Simulation summary

Crystal & Case & Method & Remark & Result \\
\hline
cation-deficient wurtzite Al0.67Sc0.33N with 2.08% of cation sites vacant to compensate O on 6.25% of anion sites & fully relaxed, one Al31Sc16N45O3 SQS, uniform switching through the layered hexagonal (P6_3/mmc) structure & r2SCAN+rVV10 & not checked against measurements & switching barrier E_b 91.8 meV per formula unit; ΔE between final and initial polarization states, E_final − E_initial, with dopants kept on their original sites 8.7 meV per formula unit \\
HfO2:Mg (Pca2₁, 3.12% cation-site substitution, 1.56% of O sites vacant for charge balance) & film orientation (111), +3% biaxial strain, single quasi-random Hf31MgO63 supercell, lowest unconstrained path located for switching 32 formula units & HSE06 on r2SCAN+rVV10 geometries & not checked against measurements & switching barrier E_b 23.3 meV per formula unit \\
wurtzite-type GaN with gadolinium substituted on 8.33% of the cation sites & biaxially strained (0%) (0001) film, single Ga44Gd4N48 SQS, coherent polarization reversal through the layered hexagonal phase & HSE06 on r2SCAN+rVV10 geometries & not checked against measurements & switching barrier E_b 511.5 meV per formula unit \\
Hf0.5Zr0.5O2:Y (Pca2₁, 6.25% cation-site substitution, 1.56% of O sites vacant for charge balance) & film orientation (111), -1% biaxial strain, single quasi-random Hf15Zr15Y2O63 supercell, lowest unconstrained path located for switching 32 formula units & DFT (LDA) & not checked against measurements; its saddle is one of uniform reversal & switching barrier E_b 36.4 meV per formula unit \\